Computed values

r²SCAN with HSE06 band edges predicts that a V_Si center in wurtzite-derived zinc silicon nitride (remark: further charges may be stable) has a no-phonon line energy for electron trapping by the defect in charge state +1 of 2.87 eV, a relaxation energy for electron capture in charge state +1 of 1.14 eV, a peak emission energy Eem for electron capture at charge +1 (if radiative) of 1.73 eV and a spectral width of the emission at room temperature (e⁻ capture, initial q = +1) of 0.69 eV.

DFT-r2SCAN gives the (001) surface of Sr3CaCu4O8 in Pmmm (ending in CuO over SrO, CuO and CaO, from the bulk band edges) an ionization potential (IP) of 6.01 eV.

r²SCAN with HSE06 band edges predicts that a V_O center in rhombohedral yttrium oxyfluoride (in the growth limit that most favours this defect) (remark: further charges may be stable) has a defect formation energy at mid-gap of -1.83 eV.

r²SCAN with HSE06 band edges gives a V_Ge center in tetragonal Ag2BeGeSe4 in I-4 (in the growth limit that most favours this defect) (remark: further charges may be stable) a formation energy at the VBM for charge state -4 of 7.84 eV.